CdGeN2 (Pna21), (010) surface, 13.7 Å film / HSE06 hybrid DFT / E_vac − E_VBM: 6.35 eV
ZrHfSe₂Te₂ (#6), sheet, number of layers: 2 / MVS / E_vac − E_VBM: 5.35 eV
Ra₂TeH₂, (101) film, about 8 Å thick, orientation given in the ordered crystal's axes, with iodine in place of the outermost hydrogen / mTASK / E_vac − E_VBM: 3.92 eV
RhTeCl (#12), sheet, 1 ML / r2SCAN+rVV10 / E_vac − E_VBM: 5.75 eV
calcium thallium iodide CaTlI₃ (#11), sheet, number of layers: 2 / SOGGA / E_vac − E_VBM: 5.79 eV
Ag₃AsS₄ (100) surface (#31), thickness t = 15.5 Å / MS0 / E_vac − E_VBM: 5.84 eV
Zn₂CdSe₂Te (112̄0) surface (#156), thickness t = 4.2 Å / r2SCAN meta-GGA / E_vac − E_VBM: 5.91 eV
Ga₂Cs₂As₂O (110) surface (#12), thickness t = 7.6 Å / DFT (PBEsol) / E_vac − E_VBM: 3.11 eV